Calculated properties

At the HSE06 level, a neutral vacancy on the O sublattice (VO) (site 2 of 3) in CaMoSiO5 (C2/c) (supercell of 32 atoms) shows a calculated gap between filled and empty levels of 1.021 eV, a net spin moment of the cell of 8 μB and a largest spin moment on one atom of 1.215 μB.
At the v2-sregTM level, CrNi4(0 0 1) surface (I4/m) (3.4 Å thick film) shows a density of states within about 0.2 eV of the Fermi level of 1.815 states/eV per atom, a spin polarisation near the Fermi level of -26.22 % and a largest spin moment on one atom of 3.587 μB.
According to r²SCAN, a neutral Cu-on-Pd antisite (next to 6 Cu and 6 Pd) in Pd5Cu4 (I4/mmm) (27-atom cell) has a mean outward shift of the defect site's first shell of neighbours of -0.026 Å and a largest shift of a host atom of 0.093 Å.
At the HSEsol level, the (11-20) surface of AuAg2In (P-3m1) (9.1 Å film) shows a density of states within about 0.2 eV of the Fermi level of 0.286 states/eV per atom.